Calculated properties

| compound | space group | functional | phonon energy at 50% accumulation of the 77 K electrical resistivity [meV] |
|---|---|---|---|
| As3Rh6SiSr | P-6m2 | DFT-r2SCAN | 16 |
| Cu2Ge2Tm | I4/mmm | DFT-r2SCAN | 10 |